Crystal  System  Theory  Remark  ¹⁷O QCC (C_Q) [MHz]  Quadrupolar asymmetry
amorphous Ga2O3  O atom (bonded to 3 Ga; 3.70 Å from the defect) at an O vacancy (charge 0; the missing O was bonded to 3 Ga; nearest metals Ga at 1.4 Å, Ga at 1.8 Å, Ga at 2.2 Å, Ga at 2.8 Å and Ga at 3.0 Å)  DFT-r2SCAN  such values missed their lab check; a learned potential made the glass; the sign means little, as η is near 1  -4.47  0.93
amorphous In-Ga-Zn oxide (In:Ga:Zn = 2:1:3)  O atom (bonded to 1 In and 3 Zn; 3.90 Å from the defect) at an O vacancy holding one H (charge +1; as H on metal; the missing O was bonded to 1 In and 2 Zn; nearest metals Zn at 1.8 Å, In at 2.0 Å, Zn at 2.6 Å, Zn at 3.4 Å and Zn at 3.4 Å)  DFT-r2SCAN  such values missed their lab check; a learned potential made the glass  -2.89  0.83